{"formula": "gallium zinc oxide (amorphous, 1 Ga per 2 Zn)", "case": "O atom (bonded to 2 Ga and 1 Zn; to 2 Ga and 2 Zn without the defect; 2.12 Å from the defect) at interstitial H (charge -1; as a hydroxyl; nearest metals Ga at 2.5 Å, Zn at 2.6 Å, Ga at 2.7 Å, Zn at 2.7 Å and Zn at 2.7 Å)", "xc": "LAK on r²SCAN geometries", "remark": "such values missed their lab check; a learned potential made the glass; metals trap two of the electrons, and in HSE06 such forms are almost never as stable as charge +1", "quadrupole coupling C_Q of ¹⁷O [MHz]": 4.07}
{"formula": "orthorhombic disilicon dinitride oxide (Si2N2O)", "sg": "Cmc21", "case": "Ni_i diffusion, path: the lowest for long-range travel along one line, charge 0", "xc": "r²SCAN", "remark": "a rival form or path lies close; it may have changed its form; not checked against measurements", "migration barrier at -2% biaxial strain in the (001) plane [eV]": 0.808}
{"formula": "gas-phase ion-pair formation e⁻ + SnH(NMe2)2 → SnH(NMe2)⁻ + NMe2⁺ (rearranged) + e⁻", "xc": "PBE0-D3(BJ)//ωB97X-D3(BJ)", "remark": "not checked against measurements", "thermochemical threshold energy at 0 K [eV]": 6.22}
{"formula": "hydroxylated (-111) surface of monoclinic HfO2 (2.3 terminal OH/nm², 2.3 bridging OH/nm², 2.3 H2O/nm²)", "case": "surface O atom (bonded to 3 Hf, and to Si of the adsorbate; 1.4 Å below the adsorbate-free surface's top heavy atom) beside reacted SiCl4 (split into Cl3Si (on Hf and O) and Cl (with no bond to the surface)), areal coverage of 0.76 per square nanometer", "xc": "HSE06 ΔSCF on r²SCAN+rVV10 geometries", "remark": "its lab check passed, but had no case like this; other products may be lower", "core-level O 1s binding energy (from the vacuum level of the adsorbate-free surface, calibrated to one measured line) [eV]": 535.42, "core-level O 1s binding-energy shift (relative to the substrate's own line) [eV]": 0.70}
{"formula": "reaction SiH2I2* → SiH2I* + I* on Si-terminated MnP-type RhSi(011) (axes b < a < c) precovered with 4.4 CH2CHCH2 per nm²", "case": "1.58 nm² of surface per periodic cell", "xc": "rev-vdW-DF2", "remark": "not checked against measurements; the layer rearranges into a higher form than its reference, and a lower one may exist", "reaction energy (each species adsorbed separately) [eV]": -0.38}
{"formula": "Ge(100)-(2×1), with one H on each dimer atom", "case": "etch step (*Ge)2GeF2 + F(g) → (*Ge)GeF3 + *Ge• (F• breaking the Ge-Ge back bond; once the site has reacted with 1 HF), 1.28 nm² cell", "xc": "HSE06-D3(BJ)//r²SCAN+rVV10 with a ωB97M-V cluster correction", "remark": "not checked against measurements; its electronic state is in doubt", "reaction energy (from the separated reactants to the product) [eV]": -3.07}
{"formula": "1L H-MoTe2 on polar 1L CuGaP2Se6", "case": "√3×√3 on 1×1 cells, rotated by 30°, the polar layer strained to fit, the polar layer's dipole towards H-MoTe2, which lies on its side with the Cu", "xc": "r²SCAN+rVV10", "remark": "not checked against measurements; the polarity is only the starting one, as the polar layer doesn't keep both", "valence band maximum relative to the vacuum above (at Γ in the supercell's folded zone) [eV]": -5.083, "share of the valence band maximum on layer 1 from the bottom [%]": 0.00, "share of the valence band maximum on layer 2 from the bottom [%]": 100, "conduction band minimum relative to the vacuum above (at K in the supercell's folded zone) [eV]": -4.200, "share of the conduction band minimum on layer 1 from the bottom [%]": 96, "share of the conduction band minimum on layer 2 from the bottom [%]": 4}
{"formula": "the reaction CH3CH2I* → CH3CHI* + H* on Ru(0001) precovered with 2.5 acac per nm²", "case": "1.59 nm² cell, acac: acetylacetonate", "xc": "optB88-vdW//rev-vdW-DF2", "remark": "the same calculation in rev-vdW-DF2 missed its lab check on clean surfaces' barriers; the barrier may be too high, as the path starts above the reactants' lowest state; the clean surface's cell may differ in width; the clean surface's value is doubtful", "energy of the transition state less that on the clean surface, both relative to the gas [eV]": 1.33}
{"formula": "amorphous In-Ga-Zn oxide (In:Ga:Zn = 2:1:3)", "case": "O atom (bonded to 1 In and 2 Zn; 2.74 Å from the defect) at interstitial H (charge +1; as a hydroxyl; nearest metals Zn at 2.4 Å, Zn at 2.5 Å, Zn at 2.6 Å, Ga at 2.9 Å and Zn at 3.2 Å)", "xc": "r²SCAN", "remark": "such values missed their lab check; a learned potential made the glass; includes a lasting rearrangement of the glass", "quadrupole coupling C_Q of ¹⁷O [MHz]": 3.54, "field-gradient asymmetry η": 0.52}
{"formula": "cubic beryllium telluride (BeTe)", "sg": "F-43m", "case": "tensile loading in the [100] direction, uniaxial stress state", "xc": "RPBE", "remark": "past the first instability in r2SCAN", "true tensile stress (at 30% tensile strain) [GPa]": 19.4, "true tensile stress (at 32.5% tensile strain) [GPa]": 20.3, "true tensile stress (at 35% tensile strain) [GPa]": 21.0, "true tensile stress (at 37.5% tensile strain) [GPa]": 21.6, "true tensile stress (at 40% tensile strain) [GPa]": 22.0, "true tensile stress (at 42.5% tensile strain) [GPa]": 22.2}
{"formula": "β-Si3N4(0001) functionalized with 6.0 NH2 and 6.0 NH per square nanometer", "case": "reaction N-H* + GeH4 → N-GeH3* + H2 (first ligand exchange), calculated in a cell of 1.50 square nanometers", "xc": "transition-state theory on rev-vdW-DF2//r²SCAN+rVV10", "remark": "r2SCAN+rVV10 missed its lab check on barriers", "log10 of the rate constant of crossing the barrier in s⁻¹ (from the adsorbed state, 300 °C)": -3.9}
{"formula": "gallium zinc oxide (amorphous, 5 Ga per 1 Zn)", "case": "O atom (bonded to 2 Ga and 1 Zn; 2.78 Å from the defect) at an O vacancy holding one H (charge -1; as H on metal; the missing O was bonded to 3 Ga; nearest metals Ga at 1.8 Å, Ga at 1.8 Å, Ga at 2.5 Å, Ga at 3.4 Å and Ga at 3.7 Å)", "xc": "LAK on r²SCAN geometries", "remark": "such values missed their lab check; a learned potential made the glass; metals trap two of the electrons", "quadrupole coupling C_Q of ¹⁷O [MHz]": 5.85}